Calculated properties

Compound & Symmetry & System & Theory & Remark & Result \\
\hline
W & Im-3m & free-standing 0.67 nm thick (110) film, 3 atomic layers, with 7 F atoms/nm² adsorbed in an ordered layer on the top face, 300 K, current along [1-1-1], by projection on atomic spheres & r2SCAN & - & ballistic conductance fraction on the F adatoms 2.7 %; relative contribution of atomic layer 1 from the top to the ballistic conductance 38.9 %; relative contribution of atomic layer 2 from the top to the ballistic conductance 18.8 %; relative contribution of atomic layer 3 from the top to the ballistic conductance 39.6 % \\
antipolar orthorhombic (Pbca) HfO2 with Al on 12.5% of the cation sites and compensating vacancies on 3.12% of the O sites, with the dopants filling adjacent cation planes in turn, normal to the polar phase's a axis & - & fully relaxed Hf$_{28}$Al$_4$O$_{62}$ supercell & PBEsol & not checked against measurements & minimum pseudocubic lattice parameter 4.976 Å; intermediate-length cell edge in the pseudocubic setting 4.996 Å; length of the longest pseudocubic cell edge 5.176 Å \\
diamond cubic Si & Fd-3m & C on Si's site next to Ga on Si's site, charge -1, C3v symmetry, local vibrational mode: the 2nd highest of 2 & RPBE at r2SCAN's lattice & - & ω$_{harm}$ (64-site cell, 1 k-point) 536 cm^-1 \\
HfF$_4$(100) slab & - & reaction HfBr2* + F* + SiBr4(g) → HfBr3* + SiFBr3(g) at a top Hf atom (originally bonded to 6 F), surface area of 1.52 nm² per cell & ωB97M-V//r2SCAN+rVV10 & not checked against measurements; a state may be metastable & reaction energy for uptake of the ligand 0.10 eV \\
*AlCl$_2$ → *AlCl + *Cl on the Al/Sc-terminated Al$_3$Sc(111) facet & - & - & rev-vdW-DF2 & - & transition-state Al–Cl bond length for the bond being broken 3.10 Å; ν‡ (magnitude of the imaginary frequency, fixed slab) 67 cm^-1; total net Bader charge of the adsorbed species in the TS geometry -0.77 e; ZPE(TS) − ZPE(reactant state) -0.01 eV \\
MgO (magnesia) & - & oxygen interstitial (O$_{i}$), lowest-energy configuration for each charge state & HSE06 & not checked against measurements & relaxation volume in charge state -2 with the Fermi level at the valence band maximum 28.8 Å^3; relaxation volume for q = -2, E$_F$ at the CBM 8.1 Å^3; dE_f/dε_∥ ((001) biaxial strain, tension positive, charge state -2, E$_F$ = E$_{VBM}$) -408 meV/%; ∂E$_{form}$/∂ε for [110] uniaxial loading with free lateral relaxation, tensile strain positive, charge -2, Fermi energy at the VBM -195 meV/% \\
Cl on O's site in amorphous In-Zn oxide (In:Zn = 1:5) & - & charge +1, as a chloride ion, with Cl bonded to Zn at 2.39 Å, Zn at 2.40 Å, Zn at 2.44 Å & r2SCAN & a learned potential made the glass & highest harmonic vibrational frequency of the defect atoms (host fixed) 261 cm^-1; Bader effective charge of that Cl -0.66 e \\
substitutional Ge at a site 4.1 Å below the Cu(111) surface & - & - & BEEF-vdW on rescaled rev-vdW-DF2 geometries & the same calculation in rev-vdW-DF2 missed its lab check on pure metals & Ge_Cu defect formation energy with chemical potentials from solid Ge and solid Cu 0.05 eV \\
glassy InGaZnO$_4$ & - & O atom (bonded to 2 In, 1 Ga and 1 Zn at 2.02 to 2.16 Å), sample 6, generated by quenching, no defect introduced & r2SCAN with semicore states & such values missed their lab check; a learned potential made the glass & ¹⁷O quadrupole coupling constant (C_Q) -3.03 MHz \\
4H-SiC & P63mc & B on C's site next to N on C's site, 4H polytype, charge +1, spin 1/2, on the hexagonal site of C and the quasi-cubic site of C, about C1 symmetry, nucleus: Si with 3 C at 1.87 to 1.91 Å and 1 B at 1.98 Å, 1.98 Å from the atom with the most spin & r2SCAN on HSE06 geometries & - & spin density integrated over the atom's Voronoi cell 0.042 electrons \\
gaseous MgCl(SH) & - & name: chloro(sulfanyl)magnesium & ωB97M-V//ωB97X-D3(BJ) & - & energy change of the cation on relaxation from the neutral geometry -0.25 eV; ΔE for anion relaxation from the neutral equilibrium structure -0.53 eV \\
LiIr$_3$ & #44 & structure optimized with r2SCAN, axes chosen so that b > c > a & PBEsol & - & ballistic conductance per unit area across the (111) plane 1.10 ×10¹⁵ S/m² \\
polar o-ZrO$_2$ with 6.25% of the cations replaced by Ti & - & Zr$_{30}$Ti$_2$O$_{64}$ SQS (one configuration), (001) film, in-plane strain -3% biaxial, single domain, long axis labelled 1, polarization axis labelled 3 with its sense taken from the fluorite parent & r2SCAN & not checked against measurements; functionals disagree widely & piezoelectric tensor element e33 -0.35 C m⁻² \\
V_O near the a-HfO$_2$/a-InGaZn$_4$O$_7$ interface & - & within a-HfO$_2$, 5.4 Å beyond interface 1, first shell of 3 Hf & TASK & one site in one model; one charge is only metastable; the glass itself may hold the carrier; the same calculation in HSE06 missed its lab check & (+1/0) charge transition level above the VBM of amorphous InGaZn$_4$O$_7$ 3.04 eV \\
P-site-doped InP (F-43m) with 7.3×10²⁰ S atoms per cm³ (3.7% of that sublattice) & - & without spin-orbit coupling, r2SCAN+rVV10 cell size and shape kept as before doping, periodically spaced neutral dopants & HSE06 on r2SCAN geometries & not checked against measurements & shift of the lowest split CBM level upon doping -0.193 eV; Bloch spectral weight of the lowest-lying level of the split CB edge 91 %; dopant-induced shift of the second-lowest CBM sublevel 0.558 eV; spectral weight of the first excited sublevel of the split conduction band minimum (CBM) 8 % \\
amorphous In-Ga oxide (In:Ga = 1:2) & - & Ga atom (bonded to 5 O; 3.43 Å from the defect) at an O vacancy (charge 0; the missing O was bonded to 1 In and 2 Ga; nearest metals Ga at 1.4 Å, Ga at 2.0 Å, In at 2.1 Å, Ga at 3.4 Å and Ga at 3.4 Å) & HSE06 on r2SCAN geometries & such values missed their lab check; a learned potential made the glass & quadrupole interaction constant C_Q of the ⁷¹Ga nucleus -24.1 MHz \\
gaseous AlBr3(PMe3) & - & - & PBE0-D3(BJ) & - & Al-Br bond distance, center to ligand 2.282 Å; Al-P bond distance, center to ligand 2.395 Å; intrinsic atomic orbital partial charge on the central aluminum 0.62 e; q(Al) of the central atom from Bader analysis 2.33 e \\
amorphous ternary oxide containing indium and gallium in a mole ratio of 1 to 1 & - & In atom (bonded to 5 O; 3.45 Å from the defect) at interstitial H (charge +1; as a hydroxyl; nearest metals In at 2.7 Å, In at 2.7 Å, In at 2.9 Å, Ga at 2.9 Å and In at 3.0 Å) & HSE06 on r2SCAN geometries & such values missed their lab check, which had only other elements; a learned potential made the glass & nuclear quadrupole interaction constant C_Q(¹¹⁵In) 231 MHz \\
Mg substituting for Al at the 180° domain wall on (21$\bar{3}$0) in wurtzite AlN & - & charge state -1, one defect per 81 Å² of an IDB* kinked every 2½ cells, wall step displacing the kinks, -2% biaxial strain perpendicular to the polarization & r2SCAN on r2SCAN+rVV10 geometries & not checked against measurements & domain-wall propagation barrier in the absence of the defect, at equal wall area 1.248 eV \\
Ge(111) surface with H termination & - & reaction AsH3(g) + H* → AsH2* + H2(g) (exchange with a surface group; the two bonds swap partners) at a surface Ge atom, A = 1.25 nm² per surface cell & r2SCAN+rVV10 & not checked against measurements & adsorption energy before reaction (negative if bound) -0.14 eV; ΔE$_{rxn}$ from the separated reactants to the separated products -0.54 eV; reaction energy to the adsorbed product state, referenced to the separated reactants, before desorption -0.56 eV; energy required to desorb the gaseous product 0.02 eV \\
bare anatase TiO2(101) & - & ordered monolayer of the thiol C6H6S (R-SH → RS* + H*, R = phenyl, H* on a surface anion), 5.17 molecules per nm², 2 per cell & BEEF-vdW on rev-vdW-DF2 geometries & this kind of calculation missed its lab check; such changes were mostly too negative & coating-induced vacuum level shift without band bending -0.92 eV \\
amorphous Si3N4 with 4.3 NH2 and 4.3 NH per nm² & - & surface N atom (bonded to 2 Si, and to C of the adsorbate; 2.5 Å below the adsorbate-free surface's top heavy atom) beside reacted C2H4 (inserted into a surface Si-N bond), coverage 0.86 per nm² & PBEsol ΔSCF on r2SCAN+rVV10 geometries & its lab check passed, but had no case like this; one small patch, and a learned potential made the glass; the surface is metastable, as it has a lower form; other products may be lower & N 1s binding energy (referenced to the vacuum level of the adsorbate-free surface, calibrated to one measured line) 401.45 eV; binding energy offset of the nitrogen 1s photoemission peak from the substrate's own peak 0.29 eV \\
the gas-phase ion-pair formation e⁻ + WO2Br2 → WOBr2⁺ + O⁻ + e⁻ & - & - & r2SCAN-D4//ωB97X-D3(BJ) & not checked against measurements & 0 K thermochemical threshold energy 14.13 eV \\
adlayer of MoCp on Mo/N-terminated β-Mo2N(001) & - & in-plane cell area 1.62 nm² & optB88-vdW//rev-vdW-DF2 & not checked against measurements; lies above a mixture of thinner and denser layers in rev-vdW-DF2 & average formation energy per adsorbate with respect to solid Mo, CH$_4$ gas and H$_2$ gas, 1.2 adsorbates/nm² 4.95 eV; average formation energy per adsorbate with respect to solid Mo, CH$_4$ gas and H$_2$ gas, 2.5 adsorbates/nm² 4.81 eV \\